DFT results

r2SCAN+U run on Ba4MnTiO8 [Cmmm] finished: surface oxygen vacancy formation energy = 2.97 eV
r2SCAN+rVV10 run on AgCd2AlSe2S2 [Cm], neutral Se vacancy (V_Se), Se-rich conditions finished: formation energy = 1.27 eV